{"formula": "MgNiSiO4", "sg": "Pnma", "xc": "r2SCAN+U", "slope of E_g versus pressure [meV/GPa]": 11.0, "theoretical band-gap deformation potential dE_g/d ln V [eV]": -1.61, "theoretical volume deformation potential of the minimum direct band gap [eV]": -1.99, "d ln M/d ln V": 0.04, "bulk modulus [GPa]": 147}
{"formula": "silver magnesium indium sulfide (AgMg2InS4)", "sg": "Cm, No. 8", "xc": "r2SCAN", "slope of E_g versus pressure [meV/GPa]": 43.1, "theoretical band-gap deformation potential dE_g/d ln V [eV]": -2.38, "theoretical volume deformation potential of the minimum direct band gap [eV]": -2.42, "bulk modulus [GPa]": 55.1}
{"formula": "2H-LiTaSe2", "xc": "r2SCAN", "slope of E_g versus pressure [meV/GPa]": 5.4, "theoretical band-gap deformation potential dE_g/d ln V [eV]": -0.40, "theoretical volume deformation potential of the minimum direct band gap [eV]": -2.64, "bulk modulus [GPa]": 74.0}
{"formula": "ZnV2O4", "sg": "I41/a", "xc": "r2SCAN+U", "slope of E_g versus pressure [meV/GPa]": -7.5, "theoretical band-gap deformation potential dE_g/d ln V [eV]": 1.41, "theoretical volume deformation potential of the minimum direct band gap [eV]": 1.80, "d ln M/d ln V": 0.25, "bulk modulus [GPa]": 188}
{"formula": "Sr2ZnMnO2S2", "sg": "P3m1, No. 156", "xc": "r2SCAN", "slope of E_g versus pressure [meV/GPa]": 34.0, "theoretical band-gap deformation potential dE_g/d ln V [eV]": -2.29, "theoretical volume deformation potential of the minimum direct band gap [eV]": -2.43, "d ln M/d ln V": 0.15, "bulk modulus [GPa]": 67.3}
{"formula": "potassium iridium oxide (K4IrO4)", "sg": "C2/m, No. 12", "xc": "r2SCAN", "slope of E_g versus pressure [meV/GPa]": -18.6, "theoretical band-gap deformation potential dE_g/d ln V [eV]": 0.58, "theoretical volume deformation potential of the minimum direct band gap [eV]": 0.64, "d ln M/d ln V": 0.06, "bulk modulus [GPa]": 31.2}
{"formula": "Tl2Pt2O7 pyrochlore", "xc": "r2SCAN", "slope of E_g versus pressure [meV/GPa]": 25.2, "theoretical band-gap deformation potential dE_g/d ln V [eV]": -5.00, "theoretical volume deformation potential of the minimum direct band gap [eV]": -5.00, "bulk modulus [GPa]": 199}
{"formula": "Ag2In2TeSe3", "sg": "C2, No. 5", "xc": "r2SCAN+rVV10", "slope of E_g versus pressure [meV/GPa]": 28.0, "theoretical band-gap deformation potential dE_g/d ln V [eV]": -1.42, "theoretical volume deformation potential of the minimum direct band gap [eV]": -1.42, "bulk modulus [GPa]": 50.9}